Ca2Sc2AlSe6 (C2/m) was studied in AM05, where its density of states within about 0.4 eV of the Fermi level equals 0.355 states/eV per atom.

Within r2SCAN-L, Ba2ZnSi3 (Fmmm) is found to have a density of states within about 0.4 eV of the Fermi level of 0.408 states/eV per atom.

Within LDA, the point defect P_C in cubic Ti2C (25% P-doped) is found to have a density of states within about 0.4 eV of the Fermi level of 0.791 states/eV per atom.

A neutral S-on-Nb antisite (13-fold site) in Nb5S2 (P-1) (28-atom cell) was studied in r²SCAN, where its density of states within about 0.4 eV of the Fermi level equals 0.653 states/eV per atom.

Within SCAN+rVV10, Bi substituting for Ge in GeSi6C (Amm2) (1 in 4) is found to have a density of states within about 0.4 eV of the Fermi level of 0.116 states/eV per atom.

Within BEEF-vdW, the point defect Mn_Ta in TaZn3 (P4/mmm) (1 of 8 replaced) is found to have a density of states within about 0.4 eV of the Fermi level of 0.299 states/eV per atom, a spin polarisation near the Fermi level of 7.29 %, a net spin moment of the cell of 3.247 μB and a largest spin moment on one atom of 3.102 μB.

Within HSE12, the point defect Si_N (site 3 of 6) in In2Al2N3Sb (Pm) (1 of 12 replaced) is found to have a density of states within about 0.4 eV of the Fermi level of 0.089 states/eV per atom.

The point defect Pb_Sb in PdNiSb (F-43m) (1 of 8 replaced) was studied in TPSS, where its density of states within about 0.4 eV of the Fermi level equals 0.682 states/eV per atom.